* bare molybdenum(110), MoCl5 adsorbed on a full inhibitor layer of 3-hexyne (bound by hexyne → C6H9* + ½ H2; 3.3 per nm²), in-plane cell area 1.54 nm², pressure of the gas 10 Pa: transition-state theory on optB88-vdW//r2SCAN+rVV10 (remark: not checked against measurements; each molecule is taken to wait as the bound ion; the adsorbed precursor is ionized, so this holds only at about one per cell; with estimated vibrations) log10 of the equilibrium fractional coverage by the intact molecule at 400 °C, ignoring reactions -2.4
* alpha-quartz SiO2 in P3221, No. 154, Fe substituting for Si (Fe_{Si}), charge 0, spin 2, about C2 symmetry, nucleus: O with 2 Si at 1.61 Å, 4.03 Å from the atom with the most spin, mean of 2 alike: r2SCAN on HSE06 geometries (remark: in a test radical the isotropic part was over 25% off the all-electron value) Fermi contact hyperfine coupling a_iso of ¹⁷O -0.52 MHz, axial component of the ¹⁷O hyperfine tensor, (A∥ − A_iso)/2 -0.48 MHz
* hydroxylated α-Al2O3(0001), with 5.1 terminal OH and 5.1 bridging OH per nm², reaction O-H* + Hf(NEtMe)4 → O-Hf(NEtMe)3* + HNEtMe (first ligand exchange), slab model with a 1.37 nm² lateral cell: r2SCAN+rVV10 ZPE(adsorbed state before reaction) − ZPE(separated reactants) 0.02 eV, zero-point vibrational contribution to the energy of reaction, from isolated reactants to isolated products 0.05 eV
* cubic diamond (C), defect pair of O at a substitutional site and N at a substitutional site (O_{C}–N_{C}), most stable configuration of each charge state: HSE06 formation energy relative to the unstrained crystal at -1.5% hydrostatic volume strain, charge -1, Fermi energy at the valence band edge 192 meV, formation energy relative to the unstrained crystal at +1.5% hydrostatic volume strain, charge -1, Fermi energy at the valence band edge -190 meV, formation energy relative to the unstrained crystal at -2% biaxial strain in the (001) plane, most stable orientation, defect charge -1, Fermi energy at the valence band edge -91 meV, formation energy relative to the unstrained crystal at +2% biaxial strain in the (001) plane, most stable orientation, defect charge -1, Fermi energy at the valence band edge -910 meV, strain-induced shift in formation energy for the lowest-energy defect orientation, uniaxial stress along [110], -1% strain, q = -1, EF = E_VBM -172 meV, strain-induced shift in formation energy for the lowest-energy defect orientation, uniaxial stress along [110], +1% strain, q = -1, EF = E_VBM -234 meV